DFT results

At the DFT (PBEsol) level, Se substituting for P (next to 3 Ti and 3 V) in TiV3C2P2 (space group P3m1) (1 in 8) shows a N(E) within ~0.4 eV of E<sub>F</sub> of 0.415 states/eV per atom.
At the DFT (r2SCAN) level, a neutral calcium-on-gold antisite defect (5-fold site) in tetragonal Ga<sub>4</sub>InAu<sub>3</sub>Ca<sub>2</sub> (space group P-4m2, #115) (30-atom cell) shows a N(E) within ~0.4 eV of E<sub>F</sub> of 0.377 states/eV per atom.
According to DFT (PBEsol), antimony at the tin position in orthorhombic Sn<sub>2</sub>AuLa<sub>5</sub> (space group Pbam, #55) (12.5% Sb) has a N(E) within ~0.4 eV of E<sub>F</sub> of 1.053 states/eV per atom.
At the DFT (PBEsol) level, Au substituting for Pt (site 7 of 7) in Pt7NiSi8 (space group Pm) (1 in 14) shows a N(E) within ~0.4 eV of E<sub>F</sub> of 0.281 states/eV per atom.
At the DFT (PBEsol) level, HfZr3SiC2 (space group Cmcm) shows a N(E) within ~0.4 eV of E<sub>F</sub> of 0.466 states/eV per atom, an isotropic shear modulus μ (Hill approximation) of 104.4 GPa, a polycrystalline Young's modulus (Hill) of 261.4 GPa, a maximum phonon frequency at Γ (simulation cell) of 575.0 cm^-1, a Zr<sub>4</sub>SiC<sub>2</sub>–Hf<sub>4</sub>SiC<sub>2</sub> mixing energy (Cmcm endmembers as reference) of 3.287 meV/atom and a polycrystalline Poisson's ratio ν (Hill average) of 0.252.
At the DFT (r2SCAN) level, Ni5ZnAl2 (space group Cmmm) shows a N(E) within ~0.4 eV of E<sub>F</sub> of 0.428 states/eV per atom.
At the DFT (PBEsol) level, gold at the copper position in tetragonal Ga<sub>2</sub>CuPd<sub>3</sub> (space group P4/mmm, #123) (1 in 4) shows a N(E) within ~0.4 eV of E<sub>F</sub> of 0.362 states/eV per atom.
At the hybrid DFT (HSE06) level, monoclinic SnSeTe (space group P2<sub>1</sub>/m, #11) shows a N(E) within ~0.4 eV of E<sub>F</sub> of 0.175 states/eV per atom.
According to DFT (r2SCAN), tetragonal Rh<sub>2</sub>ZrHf<sub>3</sub> (space group P4mm, #99) has a N(E) within ~0.4 eV of E<sub>F</sub> of 0.726 states/eV per atom.
According to hybrid DFT (HSE06), hexagonal Mo<sub>5</sub>W<sub>2</sub>C<sub>7</sub> (space group P-6m2, #187) has a N(E) within ~0.4 eV of E<sub>F</sub> of 0.145 states/eV per atom.
At the DFT (r2SCAN) level, cubic AlFeCr<sub>2</sub> (space group F-43m, #216) (remark: doubtful) shows a N(E) within ~0.4 eV of E<sub>F</sub> of 0.629 states/eV per atom, a spin polarisation near the Fermi level of -93.75 % and a maximum local spin moment of 2.887 μ_B.
According to hybrid DFT (HSE06), a neutral Sn-on-Ca antisite (9-fold site) in Ca5Sn2Sb (space group I4/mcm) (32-atom cell) has a N(E) within ~0.4 eV of E<sub>F</sub> of 0.245 states/eV per atom.